First-principles data

cubic MnO₄Ti₂; GGA-PBE; density 4.52 g/cm³; energy above competing phases 162 meV/atom; cohesive energy 6.31 eV/atom; states at Fermi level 0.46 per eV per atom; vs experimental value: density = 4.37 g/cm³ (spinel, pycnometry)
BiCa₆O₈ (space group Fm3̄m); r²SCAN; density 4.29 g/cm³; energy above competing phases 49 meV/atom; cohesive energy 5.27 eV/atom; states at Fermi level 0.21 per eV per atom
Co₂Mn₂PdSb (space group P3̄m1); r²SCAN; density 8.95 g/cm³; cohesive energy 3.97 eV/atom; states at Fermi level 0.19 per eV per atom
Re2Ni2Ir (space group P21/m); r²SCAN; density 17.57 g/cm³; cohesive energy 6.37 eV/atom; states at Fermi level 0.76 per eV per atom
CaCoGe₂Mn (space group P4/mmm); GGA-PBE; density 5.88 g/cm³; energy above competing phases 4 meV/atom; cohesive energy 4.05 eV/atom; states at Fermi level 0.41 per eV per atom
Na5Fe3O8 (space group P-1); r²SCAN+U; density 3.92 g/cm³
LaGdFeC2 (space group Pnma); GGA-PBE; density 7.53 g/cm³; energy above competing phases 63 meV/atom; cohesive energy 5.88 eV/atom; states at Fermi level 0.67 per eV per atom
IrSiY (space group P6̄m2); r²SCAN; density 8.63 g/cm³; energy above competing phases 117 meV/atom; cohesive energy 6.33 eV/atom; states at Fermi level 0.75 per eV per atom
CaCl₄Eu₃F₄ (space group P4mm); r²SCAN; density 5.23 g/cm³; energy above competing phases 5 meV/atom; cohesive energy 4.95 eV/atom
AcBiNi₂O₆ (space group R3); r²SCAN+U; density 8.56 g/cm³; energy above competing phases 48 meV/atom
Cs5Sr2Sb3 (space group I4/mmm); GGA-PBE; density 4.00 g/cm³; energy above competing phases 50 meV/atom; cohesive energy 2.07 eV/atom
K2TlAc3Se6 (space group P-3m1); r²SCAN+rVV10; density 5.87 g/cm³; energy above competing phases 12 meV/atom; cohesive energy 4.60 eV/atom
Rb2NaGaBi2 (space group Ibam); GGA-PBE; density 4.91 g/cm³; energy above competing phases -36 meV/atom; cohesive energy 2.08 eV/atom
BeMnO₆Pr₂ (space group R3̄); r²SCAN; density 7.02 g/cm³; energy above competing phases 31 meV/atom
B₂Os₅Ta₃ (space group P4/mbm); GGA-PBE; density 18.32 g/cm³; energy above competing phases -30 meV/atom; cohesive energy 8.31 eV/atom; states at Fermi level 0.20 per eV per atom
HgO₂Tl₂ (space group C2/m); r²SCAN+rVV10; density 9.20 g/cm³; energy above competing phases 34 meV/atom; cohesive energy 2.81 eV/atom
RbAu (space group F-43m); GGA-PBE; density 3.75 g/cm³; cohesive energy 2.07 eV/atom; vs experimental value: RbAu (CsCl type, Pm-3m): density = 6.78 g/cm³
AgMg₃ (space group P6₃/mmc); r²SCAN; density 3.79 g/cm³; energy above competing phases 19 meV/atom; cohesive energy 2.11 eV/atom; states at Fermi level 0.29 per eV per atom
NaNbO2 (space group P63/mmc); r²SCAN; density 5.64 g/cm³; energy above competing phases -88 meV/atom; cohesive energy 5.76 eV/atom
Br₃CaNa (space group R3̄); r²SCAN+rVV10; density 3.30 g/cm³; energy above competing phases 6 meV/atom; cohesive energy 3.65 eV/atom
SrCaBeZnSi2 (space group P21/m), no spin; r²SCAN; density 3.35 g/cm³; cohesive energy 3.52 eV/atom; states at Fermi level 0.189 per eV per atom
Te₃Y₂ (space group Pnma); r²SCAN+rVV10; density 6.16 g/cm³; energy above competing phases 30 meV/atom; cohesive energy 4.89 eV/atom
Ag₇Rb₂ (space group P3̄m1); r²SCAN; density 7.24 g/cm³; energy above competing phases 130 meV/atom; cohesive energy 2.27 eV/atom; states at Fermi level 0.30 per eV per atom
BrDy₂IO₂ (space group Pmma); GGA-PBE; density 6.05 g/cm³